Simulation summary

We ran HSE06 on SrSn2TeS2 (C2) (remark: doubtful: it includes the strain energy of another functional's geometry) and found that its enthalpy of mixing ΔH_mix from the Immm end members SrSn₂Te₃ and SrSn₂S₃ is 41.60 meV atom⁻¹.